Computed values

With r2SCAN+rVV10, we obtain for the reaction Bi (adatom) + Ge (top layer) → Bi (top layer) + Ge (adatom) (incorporation of an adatom) on clean Ge(001)-2×1 (2.56 nm² cell) a mean length of the Bi atom's bonds to the host (as an adatom) of 2.77 Å and a mean length of the Bi atom's bonds to the host (in the top layer) of 2.76 Å.
With PBEsol on HSE06 geometries, we obtain for the (Li_{Zn}–V_{Zn}) defect complex in wurtzite zinc monoxide (space group P6₃mc, hexagonal) (charge -1, spin 1, about C1 symmetry, nucleus: Zn with 4 O at 1.93 to 2.01 Å, 3.97 Å from the atom with the most spin) a quadrupole coupling eQVzz/h of ⁶⁷Zn of 7.96 MHz and a net spin on the atom (in its Voronoi cell) of 0.016 electrons.
With r2SCAN ΔSCF on r2SCAN+rVV10 geometries, we obtain for an O atom (in C3H8AlO2; bonded to H and Al; accepting an H bond from O) of the adsorbed product of the step O-AlMe(OiPr)* + H2O → O-Al(OH)(OiPr)* + CH4 (earlier: AlMe2(OiPr) monomer binds at O-H and loses Me as CH4) on hydroxylated hexagonal La2O3(0001), with 10.0 OH per nm² (coverage 0.83 per nm²) (remark: its lab check passed, but had no case like this; one of several forms of this termination; the surface is metastable, as it has a lower form; the product may have lower forms; a little less sure, as it converged slowly) a core-level O 1s binding energy (from the vacuum level of the adsorbate-free surface, calibrated to one measured line) of 535.78 eV.
Calculations on an adlayer of Cp on Rh(100) (A = 1.82 nm²) with rev-vdW-DF2 (remark: not checked against measurements; a forced packing, past saturation) yield a mean formation energy per adsorbate (3.9 per nm², against CH4(g) and H2(g)) of 4.19 eV.
With r2SCAN+rVV10, we obtain for the reaction Ge-O + HBr → Ge-Br + H-O of one molecule with one Ge-O bond in GeO₂ with an amorphous structure (transition state of the reaction at one 1.75 Å bond chosen for a low-energy saddle point, where the Ge under attack has 4 O neighbours and the leaving O has 2 Ge, its other bond lying at 127° to this one) (remark: a learned potential made the glass; the highest of 2 saddles) a Bader charge of the attacked Ge of 2.48 e, a Bader charge of the leaving O of -1.25 e, a Bader charge of the molecule's Br of -0.55 e and a Bader charge of the transferred H of 0.54 e.
Calculations on the band of the wag of CH2 bonded to two C (mixed with the C-C stretch of CH2 bonded to two C; C-C stretch of CH bonded to two C and Ir; the lower in wavenumber of 2 such; one mode per cell) at the reacting site after the step O-H* + Ir(MeCp)(chd) → O-Ir(chd)* + MeCpH (chd = 1,3-cyclohexadiene) on α-cristobalite SiO₂(101) surface with 4.9 single silanol groups per nm² (simulation cell of 1.6 nm²) with rev-vdW-DF2 (remark: such values missed their lab check in r2SCAN+rVV10; the product may have lower forms) yield a harmonic wavenumber of 1251 cm-1.
Calculations on the (C_{Ge}–S_{Ge}) defect complex in diamond-cubic germanium (spin magnetic moments of 1 and 0 μB in charge states +1 and 0, respectively) with DD-r2SCAN (remark: such barriers missed their lab check, and real ones can be far lower) yield a classical capture barrier from the configuration-coordinate curves (electron capture at charge +1) of 0.36 eV, a Marcus capture barrier (electron capture at charge +1) of 0.34 eV and a Marcus capture barrier (hole capture at charge 0) of 0.05 eV.
With PBEsol on HSE06 geometries, we obtain for the (O_{C}–Ti_{Si}) defect complex in 4H-carborundum (4H polytype, charge -1, spin 1/2, on the hexagonal site of C and the quasi-cubic site of Si, about Cs symmetry, nucleus: Ti with 1 O at 2.04 Å, 3 C at 2.07 to 2.30 Å and 1 Si at 2.61 Å, part of the defect and with the most spin) a net spin on the atom (in its Voronoi cell) of 0.646 electrons.
With PBE0-D3(BJ)/SMD//B3LYP-D4 with no outer waters, we obtain for the aqueous conversion of [Cu(H2PO4)3(H2O)2]⁻ (square pyramidal, doublet, ligand bound by 3 phosphoryl O, protonated at phosphoryl O ×6) to [Cu(H2PO4)3(H2O)3]⁻ (octahedral, doublet, ligand bound by 2 phosphoryl O and 1 phosphoryl OH, protonated at coordinated phosphoryl O and phosphoryl O ×5) (balanced by liquid water; ligand, in any protonation state: phosphate) (remark: not checked against measurements) a standard Gibbs energy change at 25 °C of 38.5 kJ/mol.
With PW6B95-D3(BJ)//ωB97X-D3(BJ), we obtain for the gas-phase oxygen transfer Rh(C2H4)2(acac) + N2O → RhO(C2H4)2(acac) + N2 (acac: acetylacetonate) (remark: the same calculation in ωB97M-V missed its lab check on transition metals' reaction enthalpies) a reaction enthalpy at 298 K of -11.2 kJ/mol.
Calculations on the (F_{O}–Mg_{Al}) defect complex in theta-aluminum(III) oxide (charge +1, spin 1/2, on the O site with 3 Al at a mean 1.83 Å and the Al site with 6 O at a mean 1.93 Å, about C1 symmetry, nucleus: O with 3 Al at 1.77 to 1.87 Å, 2.63 Å from the atom with the most spin) with PBEsol on HSE06 geometries (remark: HSE06, which gave the structure, may spread the hole too far) yield an isotropic ¹⁷O hyperfine coupling a of -7.16 MHz, an axial ¹⁷O hyperfine coupling b (A∥ = a + 2b) of -12.1 MHz, a quadrupole coupling eQVzz/h of ¹⁷O of 2.95 MHz and a net spin on the atom (in its Voronoi cell) of 0.075 electrons.
Calculations on N_{O} in tetragonal ZrSiO₄ (zirconium(IV) silicate) (space group I4₁/amd, tetragonal) (charge +3, spin 1, about C1 symmetry, nucleus: O with 1 N at 1.29 Å, 1 Si at 1.77 Å and 1 Zr at 2.71 Å, 1.29 Å from the atom with the most spin) with HSE06 (remark: this charge is never the stable one; a lower, rearranged state exists) yield an isotropic ¹⁷O hyperfine coupling a of -18.0 MHz, an axial ¹⁷O hyperfine coupling b (A∥ = a + 2b) of 13.9 MHz, a quadrupole coupling eQVzz/h of ¹⁷O of -9.77 MHz, a field-gradient asymmetry η of 0.47, a net spin on the atom (in its Voronoi cell) of 0.302 electrons and a net s spin on the atom (in its PAW sphere) of 0.005 electrons.
With HSE06 on r2SCAN geometries, we obtain for an O atom (bonded to 2 In and 2 Zn; 3.68 Å from the defect) at interstitial H (charge +1; as a hydroxyl; nearest metals In at 2.6 Å, Ga at 2.6 Å, In at 2.7 Å, In at 3.1 Å and In at 3.2 Å) in amorphous In-Ga-Zn oxide (In:Ga:Zn = 2:1:3) (remark: such values missed their lab check; a learned potential made the glass; includes a lasting rearrangement of the glass) a quadrupole coupling C_Q of ¹⁷O of 1.87 MHz.
With HSE06, we obtain for the (Mg_{Hf}–Ti_{Hf}) defect complex in ordered Hf₀.₅Zr₀.₅O₂ (space group Pc, monoclinic) (polar orthorhombic phase, Hf and Zr in alternate (001) planes, charge -1, spin 1/2, about C1 symmetry, nucleus: Mg with 6 O at 2.08 to 2.34 Å, part of the defect, 2.1 Å from the atom with the most spin) (remark: this charge is never the stable one; the isotropic part lacks core polarization) an isotropic ²⁵Mg hyperfine coupling a of 2.85 MHz and an axial ²⁵Mg hyperfine coupling b (A∥ = a + 2b) of -0.25 MHz.
With r2SCAN, we obtain for a Ga atom (with a share of the trapped electrons; neighbours O at 1.86, 1.97 and 1.97 Å; nearest metal Ga at 2.62 Å; 1.56 Å from the defect) at an O vacancy (charge 0; the missing O was bonded to 3 Ga; nearest metals Ga at 1.6 Å, Ga at 1.7 Å, Ga at 1.8 Å, Ga at 3.2 Å and Ga at 3.4 Å) in amorphous Ga2O3 (remark: a learned potential made the glass) a gain of s electrons in the atom's sphere (relative to the same atom without the defect) of 0.10.
Calculations on an O atom (bonded to 1 In, 1 Ga and 2 Zn; 2.76 Å from the defect) at two interstitial H from a split H2 (charge 0; as one H on metal and a hydroxyl; the metals nearest to either H are Zn at 1.6 Å, Zn at 2.5 Å, In at 2.6 Å, In at 2.6 Å and In at 2.8 Å) in In-Ga-Zn oxide (amorphous, 1:1:2 metal atomic ratio) with LAK on r2SCAN geometries (remark: such values missed their lab check; a learned potential made the glass) yield a quadrupole coupling C_Q of ¹⁷O of -2.64 MHz.
With PBEsol ΔSCF on r2SCAN+rVV10 geometries, we obtain for a surface Mo atom (bonded to 10 Mo, and to 2 Cl of the adsorbate; 0.1 Å above the adsorbate-free surface's top heavy atom) beside reacted WCl6 (split into Cl2W (on Mo) and 4 × Cl (on Mo)) on clean Mo(110) (adsorbed at a surface density of 0.89 × 10¹⁴ per cm²) (remark: its lab check passed, but had no case like this; other products may be lower) a core-level Mo 3d5/2 binding energy (from the Fermi level, calibrated to one measured line) of 227.85 eV and a core-level Mo 3d5/2 binding-energy shift (relative to the substrate's own line) of -0.05 eV.
Calculations on the band of the antisymmetric N-H stretch of hydrogen-bonded NH2 bonded to Si (one mode per cell) at the reacting site before the step N-H* + HfCl4 → N-HfCl3* + HCl on amorphous Si₃N₄ surface carrying 4.3 × 10¹⁴ NH₂/cm² and 4.3 × 10¹⁴ NH/cm² (simulation cell of 1.2 nm²) with PBEsol (remark: not checked against measurements; one small patch, and a learned potential made the glass; rough, from few k-points) yield an infrared intensity (per cell, summed over both in-plane directions) of 94 km/mol.
With r2SCAN+rVV10 with HSE06 band edges + a hydrogenic model with r2SCAN's band mass, we obtain for Er_{Hf} in CdI2-type hafnium(IV) sulfide (under the most favourable growth conditions for the dopant, Δμ_Er = -5.71 eV and Δμ_Hf = -5.1 eV relative to the elemental phases) (remark: the guest's 4f shell is frozen; not checked against measurements) a formation energy with Fermi level at valence band top (charge 0) of 1.44 eV.
Calculations on the gas-phase abstraction Mo((CH3)3CN)2(N(CH3)2)2 + CH3 → Mo(CH3C(CH2)(CH3)N)((CH3)3CN)(N(CH3)2)2 + CH4 with ωB97M-V//ωB97X-D3(BJ) (remark: this method missed its lab check on transition metals' reaction enthalpies; a species has a lower, rearranged form) yield a reaction enthalpy at 298 K of -8.6 kJ/mol, a Gibbs energy of reaction at 100 °C and 1 bar of -10.4 kJ/mol, a Gibbs energy of reaction at 200 °C and 1 bar of -10.9 kJ/mol, a Gibbs energy of reaction at 300 °C and 1 bar of -11.3 kJ/mol and a Gibbs energy of reaction at 400 °C and 1 bar of -11.7 kJ/mol.
Calculations on a C atom (bonded to H, N and C; one of 2 alike) of intact adsorbed pyridine on bare bixbyite In2O3(111) (coverage 0.56 per nm²) with r2SCAN+rVV10 yield a bond length C-H of 1.08 Å, a bond length C-N of 1.34 Å, a bond length C-C of 1.39 Å and a height above the adsorbate-free surface's top heavy atom of 1.6 Å.
Calculations on (In, Nb) co-doped SrHfO₃ perovskite (1 In and 1 Nb on Hf sites per 8 f.u.) (minimum-energy configuration among those examined, no residual stress, sp. gr. P1̄) with HSE06 on r2SCAN+rVV10 geometries (remark: not checked against measurements) yield a calculated band gap of 4.33 eV.
With rev-vdW-DF2, we obtain for the reaction Hf(CH3O)(MeCp)2(NH)* → Hf(CH3O)(MeCp)2N* + H* on Hf/N-terminated HfN(100) (remark: this method puts whole depositions too far uphill) a reaction energy (each species adsorbed separately) of -0.13 eV.
Calculations on Mn6 cluster on freestanding monolayer MoS₂ with one in 16 top S atoms missing (lowest-energy geometry found, no chemical reaction with the support) with PBEsol (remark: the same calculation in r2SCAN+rVV10 missed its lab check; the program warned about an electronic state; a cluster changed between flat and heaped in this method; its magnetic state differs between methods; the flat form isn't level) yield a binding energy per atom against free atoms (positive if bound) of 3.09 eV.